First-principles data

At the DFT-r2SCAN level, V6MnRu [Amm2] shows a Bader volume averaged over V sites of 11.4 Å^3, a Bader volume averaged over Mn sites of 14.8 Å^3 and a Bader volume averaged over Ru sites of 19.6 Å^3.
At the r2SCAN+U level, CuMgGe2O6 [C2/c] shows an AFM ordering temperature (TN) of 5.9 K, a mean-field transition temperature TMF of 12 K, a Curie-Weiss temperature θCW of -6.7 K, a bandwidth of the spin-wave dispersion of 6.9 meV, a maximum spin-wave velocity of 3.6 km s⁻¹ and a slowest magnon speed of 1.0 km s⁻¹.